Simulation summary

r2SCAN with semicore states run on amorphous In-Ga-Zn oxide (In:Ga:Zn = 3:1:1), O atom (bonded to 4 In at 2.05 to 2.22 Å), defect-free, quenched sample 7 (remark: such values missed their lab check; a learned potential made the glass) finished: ¹⁷O quadrupole coupling constant (C_Q) = -2.43 MHz
HSE06 on r2SCAN geometries run on amorphous indium gallium zinc oxide with an atomic ratio of In:Ga:Zn = 3:2:1, O atom (bonded to 2 In, 1 Ga and 1 Zn; to 1 In, 1 Ga and 1 Zn without the defect; 3.47 Å from the defect) at interstitial H (charge +1; as a hydroxyl; nearest metals In at 2.5 Å, Zn at 2.5 Å, Zn at 2.8 Å, In at 2.9 Å and In at 3.0 Å) (remark: such values missed their lab check; a learned potential made the glass) finished: ¹⁷O quadrupole coupling constant (C_Q) = 3.27 MHz
LAK on r2SCAN geometries run on amorphous In-Ga-O with In:Ga = 1:5, O atom (bonded to 3 Ga at 1.85 to 1.94 Å), defect-free, melt-quenched sample 6 (remark: such values missed their lab check; a learned potential made the glass) finished: ¹⁷O quadrupole coupling constant (C_Q) = 6.06 MHz
LAK on r2SCAN geometries run on Ga2O3 in the amorphous phase, O atom (bonded to 3 Ga at 1.83 to 1.91 Å) (the 5th highest in coupling of 5 such), defect-free, melt-quenched sample 5 (remark: such values missed their lab check; a learned potential made the glass) finished: ¹⁷O quadrupole coupling constant (C_Q) = 5.32 MHz
r²SCAN run on amorphous indium gallium zinc oxide with an atomic ratio of In:Ga:Zn = 1:4:1, O atom (neighbours Ga at 1.85 Å (which has 4 O), Ga at 1.92 Å (5 O), Ga at 2.09 Å (5 O); 3.06 Å from the defect) at an O vacancy holding one H (charge +1; as H on metal; the missing O was bonded to 1 In, 1 Ga and 1 Zn; nearest metals Ga at 1.9 Å, In at 2.2 Å, Zn at 2.2 Å, Ga at 3.4 Å and Ga at 3.6 Å) (remark: such values missed their lab check; a learned potential made the glass) finished: ¹⁷O quadrupole coupling constant (C_Q) = 4.85 MHz, ηQ = 0.29
HSE06 on r2SCAN geometries run on amorphous In-Ga-O with In:Ga = 3:1, O atom (bonded to 4 In; 3.51 Å from the defect) at an O vacancy with one H 3.7 Å away (charge -1; as H on metal; the missing O was bonded to 2 In and 1 Ga; the metals nearest to the vacant site are In at 2.0 Å, In at 2.0 Å, In at 3.4 Å, In at 3.4 Å and In at 3.5 Å) (remark: such values missed their lab check; a learned potential made the glass; metals trap two of the electrons, and in HSE06 such forms are almost never as stable as charge +1) finished: ¹⁷O quadrupole coupling constant (C_Q) = 1.30 MHz
LAK on r2SCAN geometries run on amorphous indium gallium zinc oxide with an atomic ratio of In:Ga:Zn = 2:3:1, O atom (bonded to 2 In and 2 Zn at 1.97 to 2.21 Å), defect-free, melt-quenched sample 6 (remark: such values missed their lab check; a learned potential made the glass) finished: ¹⁷O quadrupole coupling constant (C_Q) = -2.10 MHz
r²SCAN run on amorphous In-Zn-O with In:Zn = 5:1, O atom (bonded to 3 In and 1 Zn; 3.29 Å from the defect) at an O vacancy (charge +2; the missing O was bonded to 3 In; nearest metals In at 2.3 Å, In at 2.5 Å, In at 3.0 Å, In at 3.6 Å and In at 3.7 Å) (remark: such values missed their lab check; a learned potential made the glass; includes a lasting rearrangement of the glass) finished: ¹⁷O quadrupole coupling constant (C_Q) = -2.00 MHz, ηQ = 0.26
r²SCAN run on amorphous indium gallium zinc oxide with an atomic ratio of In:Ga:Zn = 2:1:2, O atom (bonded to 2 Ga and 2 Zn; to 1 In, 1 Ga and 2 Zn without the defect; 2.58 Å from the defect) at an O vacancy holding one H (charge +1; as H on metal; the missing O was bonded to 2 Ga and 1 Zn; nearest metals Ga at 1.7 Å, Zn at 2.1 Å, Ga at 2.8 Å, Zn at 2.9 Å and In at 3.4 Å) (remark: such values missed their lab check; a learned potential made the glass; includes a lasting rearrangement of the glass) finished: ¹⁷O quadrupole coupling constant (C_Q) = 3.47 MHz, ηQ = 0.44
r2SCAN with semicore states run on amorphous Ga-Zn-O with Ga:Zn = 5:1, O atom (bonded to 3 Ga at 1.85 to 1.89 Å) (the higher in coupling of 2 such), defect-free, melt-quenched sample 7 (remark: such values missed their lab check; a learned potential made the glass) finished: ¹⁷O quadrupole coupling constant (C_Q) = 5.69 MHz
HSE06 on r2SCAN geometries run on amorphous indium gallium zinc oxide with an atomic ratio of In:Ga:Zn = 1:3:6, O atom (bonded to 2 Ga and 2 Zn; 3.42 Å from the defect) at interstitial H (charge +1; as a hydroxyl; nearest metals Zn at 2.3 Å, Ga at 2.5 Å, Ga at 2.6 Å, Zn at 2.7 Å and Ga at 3.1 Å) (remark: such values missed their lab check; a learned potential made the glass) finished: ¹⁷O quadrupole coupling constant (C_Q) = -2.38 MHz
LAK on r2SCAN geometries run on amorphous In-Zn-O with In:Zn = 1:5, O atom (bonded to 4 Zn; 3.05 Å from the defect) at interstitial H (charge -1; as a hydroxyl; nearest metals Zn at 2.5 Å, Zn at 2.6 Å, Zn at 2.6 Å, Zn at 2.7 Å and In at 2.7 Å) (remark: such values missed their lab check; a learned potential made the glass; it may ionize in a larger cell; metals trap two of the electrons, and in HSE06 such forms are almost never as stable as charge +1; includes a lasting rearrangement of the glass) finished: ¹⁷O quadrupole coupling constant (C_Q) = 1.36 MHz
HSE06 on r2SCAN geometries run on amorphous In-Ga oxide (In:Ga = 1:1), O atom (bonded to 1 In and 2 Ga; 2.65 Å from the defect) at an O vacancy holding one H (charge +1; as H on metal; the missing O was bonded to 1 In and 2 Ga; nearest metals Ga at 1.9 Å, Ga at 1.9 Å, In at 2.4 Å, In at 3.4 Å and Ga at 3.5 Å) (remark: such values missed their lab check; a learned potential made the glass) finished: ¹⁷O quadrupole coupling constant (C_Q) = 5.67 MHz
HSE06 on r2SCAN geometries run on amorphous In-Ga-O with In:Ga = 2:1, O atom (bonded to 2 In and 1 Ga; 3.61 Å from the defect) at an O vacancy (charge 0; the missing O was bonded to 2 In and 2 Ga; nearest metals In at 1.8 Å, Ga at 1.8 Å, In at 2.1 Å, Ga at 2.3 Å and Ga at 3.7 Å) (remark: such values missed their lab check; a learned potential made the glass) finished: ¹⁷O quadrupole coupling constant (C_Q) = 4.98 MHz
r²SCAN run on amorphous In-Zn-O with In:Zn = 1:3, O atom (bonded to 4 Zn; 2.63 Å from the defect) at an O vacancy holding one H (charge -1; as H on metal; the missing O was bonded to 1 In and 3 Zn; nearest metals In at 1.7 Å, Zn at 1.9 Å, Zn at 2.0 Å, Zn at 2.2 Å and Zn at 3.1 Å) (remark: such values missed their lab check; a learned potential made the glass; it may ionize in a larger cell; metals trap two of the electrons, and in HSE06 such forms are almost never as stable as charge +1) finished: ¹⁷O quadrupole coupling constant (C_Q) = -2.53 MHz, ηQ = 0.59
LAK on r2SCAN geometries run on amorphous Ga-Zn-O with Ga:Zn = 1:5, O atom (bonded to 4 Zn; 3.46 Å from the defect) at interstitial H (charge -1; as a hydroxyl; nearest metals Zn at 2.2 Å, Zn at 2.3 Å, Zn at 2.3 Å, Zn at 2.4 Å and Zn at 2.5 Å) (remark: such values missed their lab check; a learned potential made the glass; it may ionize in a larger cell; metals trap two of the electrons, and in HSE06 such forms are almost never as stable as charge +1) finished: ¹⁷O quadrupole coupling constant (C_Q) = 3.60 MHz
LAK on r2SCAN geometries run on amorphous Ga-Zn oxide (Ga:Zn = 1:1), O atom (bonded to 2 Ga and 1 Zn; 2.95 Å from the defect) at an O vacancy holding two H (charge 0; as two H on metals; the missing O was bonded to 1 Ga and 2 Zn; nearest metals Ga at 1.8 Å, Zn at 2.0 Å, Zn at 2.1 Å, Zn at 2.8 Å and Zn at 3.7 Å) (remark: such values missed their lab check; a learned potential made the glass; the sign means little, as η is near 1) finished: ¹⁷O quadrupole coupling constant (C_Q) = 4.81 MHz
HSE06 on r2SCAN geometries run on amorphous In-Ga-O with In:Ga = 1:2, O atom (bonded to 2 In and 1 Ga; 2.92 Å from the defect) at an O vacancy holding two H (charge 0; as two H on metals; the missing O was bonded to 3 Ga; nearest metals Ga at 1.9 Å, Ga at 2.3 Å, Ga at 2.7 Å, Ga at 3.0 Å and Ga at 3.3 Å) (remark: such values missed their lab check; a learned potential made the glass; includes a lasting rearrangement of the glass) finished: ¹⁷O quadrupole coupling constant (C_Q) = 5.01 MHz
r²SCAN run on InGaZnO4 in the amorphous phase, O atom (bonded to 1 In, 2 Ga and 1 Zn; to 1 In, 2 Ga and 2 Zn without the defect; 3.96 Å from the defect) at an O vacancy with one H 2.3 Å away (charge -1; as H on metal; the missing O was bonded to 3 In and 1 Ga; the metals nearest to the vacant site are In at 1.9 Å, In at 1.9 Å, Ga at 2.1 Å, In at 2.6 Å and Ga at 3.6 Å) (remark: such values missed their lab check; a learned potential made the glass; it may ionize in a larger cell; metals trap two of the electrons, and in HSE06 such forms are almost never as stable as charge +1) finished: ¹⁷O quadrupole coupling constant (C_Q) = 2.44 MHz, ηQ = 0.49
LAK on r2SCAN geometries run on amorphous In-Zn-O with In:Zn = 2:1, O atom (of a hydroxyl; neighbours In at 2.22 Å (which has 6 O), In at 2.25 Å (6 O), In at 2.37 Å (6 O); H at 0.983 Å; 0.98 Å from the defect) at interstitial H (charge +1; as a hydroxyl; nearest metals In at 2.7 Å, In at 2.8 Å, Zn at 2.8 Å, In at 2.9 Å and In at 3.1 Å) (remark: such values missed their lab check; a learned potential made the glass) finished: ¹⁷O quadrupole coupling constant (C_Q) = -6.01 MHz, ηQ = 0.49
LAK on r2SCAN geometries run on amorphous Ga-Zn oxide (Ga:Zn = 1:2), O atom (bonded to 3 Ga; 2.82 Å from the defect) at an O vacancy holding one H (charge +1; as H on metal; the missing O was bonded to 2 Ga and 1 Zn; nearest metals Ga at 2.1 Å, Zn at 2.3 Å, Ga at 2.4 Å, Ga at 3.0 Å and Zn at 3.2 Å) (remark: such values missed their lab check; a learned potential made the glass; includes a lasting rearrangement of the glass) finished: ¹⁷O quadrupole coupling constant (C_Q) = 5.86 MHz
LAK on r2SCAN geometries run on amorphous In-Ga-Zn oxide (In:Ga:Zn = 2:1:3), O atom (bonded to 2 In, 1 Ga and 1 Zn; 3.42 Å from the defect) at an O vacancy (charge +2; the missing O was bonded to 3 In and 1 Zn; nearest metals Zn at 2.1 Å, In at 2.2 Å, In at 2.4 Å, In at 2.6 Å and In at 3.5 Å) (remark: such values missed their lab check; a learned potential made the glass; includes a lasting rearrangement of the glass) finished: ¹⁷O quadrupole coupling constant (C_Q) = -2.25 MHz
HSE06 on r2SCAN geometries run on amorphous Ga-Zn-O with Ga:Zn = 2:1, O atom (bonded to 2 Ga and 2 Zn; 3.78 Å from the defect) at an O vacancy (charge 0; the missing O was bonded to 2 Ga and 1 Zn; nearest metals Ga at 1.4 Å, Zn at 1.7 Å, Ga at 1.8 Å, Zn at 3.3 Å and Ga at 3.5 Å) (remark: such values missed their lab check; a learned potential made the glass) finished: ¹⁷O quadrupole coupling constant (C_Q) = -2.80 MHz
HSE06 on r2SCAN geometries run on amorphous In-Ga-Zn oxide (In:Ga:Zn = 1:2:1), O atom (bonded to 2 Ga and 1 Zn; 3.86 Å from the defect) at interstitial H (charge -1; as a hydroxyl; nearest metals Ga at 2.4 Å, Ga at 2.4 Å, In at 2.8 Å, Ga at 2.9 Å and Ga at 3.0 Å) (remark: such values missed their lab check; a learned potential made the glass; it may ionize in a larger cell; metals trap two of the electrons, and in HSE06 such forms are almost never as stable as charge +1; includes a lasting rearrangement of the glass) finished: ¹⁷O quadrupole coupling constant (C_Q) = 5.08 MHz